the transition state for diffusion of O into the Ru(10-10) surface, the most weakly bound atom of an adsorbed layer of 14.4 O atoms/nm² (10 per cell), with the others left on the surface, between its most stable site up to 2.15 Å deep and that 2.15 to 4.3 Å deep by rev-vdW-DF2 -> Δz of O from the topmost clean-surface atoms (positive outward) -2.86 angstrom, distance between O and the closest Ru atom 1.88 angstrom, shortest distance from this oxygen atom to another oxygen atom of the layer 4.28 angstrom, Bader effective charge of O -0.94 e
reaction Al(CH3)2Cl* → Al(CH3)Cl* + CH3* on Al-terminated RuAl(100) precovered with 3.1 (Cp) per nm², 1.61 nm² cell by harmonic transition-state theory on optB88-vdW//rev-vdW-DF2 (remark: the same calculation in rev-vdW-DF2 missed its lab check on clean surfaces' barriers; the saddle has no imaginary mode on a rigid slab; may be too fast, as any rise to the separated fragments isn't counted) -> log10 k_fwd (s⁻¹) at 200 °C -0.7, log10 k_fwd (s⁻¹) at 300 °C 1.4, log10 k_fwd (s⁻¹) at 400 °C 2.9
o-ZrO2 (Pca2₁, polar), (101) film at +3% biaxial strain, uniform polarization reversal with oxygen crossing the cation planes, through Pbcm by DFT (PBEsol) (remark: the same calculation in r2SCAN+rVV10 missed its lab check; real films switch at far lower fields) -> intrinsic coercive field from max. dE/dP along the path, forward switching 16.8 MV/cm, intrinsic Ec from the steepest slope of the path (backward) 16.8 MV/cm
substitutional nitrogen (N_O) near the interface in an amorphous HfO2-on-In3GaZn2O8 stack, both layers amorphous, 2.6 Å into the amorphous In3GaZn2O8 from interface 1, at a site bonded to 3 In + 1 Zn by hybrid DFT (HSE06) (remark: one site in one model; the glass itself may hold the carrier; includes a wider rearrangement of the stack; not converged with the cell's size; its depth differs with its charge; this method missed its lab check; includes rebonding) -> vertical charge transition level above the VBM of amorphous In3GaZn2O8 (charge +4 → +5) -0.14 eV, E_rel (q: +4 → +5, after the vertical transition) 1.88 eV, configuration coordinate displacement ΔQ for the +5/+4 transition 13.0 amu^½ Å
dissociation RuCl4* → RuCl3* + Cl* on the mixed Ru/Si-terminated RuSi(110) surface (CsCl structure) precovered with 16.5 Ru atoms per nm², 0.97 nm² cell by harmonic transition-state theory on optB88-vdW//rev-vdW-DF2 (remark: the same calculation in rev-vdW-DF2 missed its lab check on clean surfaces' barriers; the program warned about an electronic state; an adsorbed state may be short-lived; it may split as it lands; may be too fast, as any rise to the separated fragments isn't counted) -> log10 k_fwd (s⁻¹) at 200 °C 12.2, log10 k_fwd (s⁻¹) at 300 °C 12.3, log10 k_fwd (s⁻¹) at 400 °C 12.4
gas-phase reaction MoH2Cp2 + Si(NH2)(OSiH3)3 → MoH2(NH2)Cp + Si(OSiH3)3(cyclo[CHCHCHCHCH]), second reactant: a molecular model of an amino group on oxide; surface modeled: silicon oxynitride by ωB97X-D3(BJ) (remark: another of the model's groups binds in the highest saddle, which may lie too low) -> transition-state entropy at 298 K and 1 bar relative to the separated reactants, singlet path -245.4 J/(mol K), zero-point term in the enthalpy of activation for the singlet pathway, referenced to separated reactants 10.2 kJ/mol
Sb_4/Ge(100)-p(2×2), clean, asymmetric dimers, unreacted with the surface by DFT (PBEsol) (remark: the same calculation in r2SCAN+rVV10 missed its lab check) -> E(heaped or upright) − E(flat-lying) 0.33 eV
Ta(NtBu)(NEt2)3 adsorbed on Si(111), with one Cl on each top Si atom, coverage 0.65 per nm², intact by r2SCAN+rVV10 (remark: the gap nearly closes, so it's sensitive to the cell and method) -> surface preparation energy (distortion to the adsorption geometry) 0.01 eV, adsorbate deformation energy 0.04 eV, interaction energy (E_int) of the distorted fragments, adsorbate and surface -0.81 eV, dispersion component of the adsorption energy from the nonlocal correlation functional -0.67 eV